First-principles data

[r2SCAN] CuNi3 [I4/mmm]: formation energy from the elements = 0.05 eV per atom
[r2SCAN+rVV10] W2ReTe4Se2 [P3m1]: formation energy from the elements = -0.08 eV per atom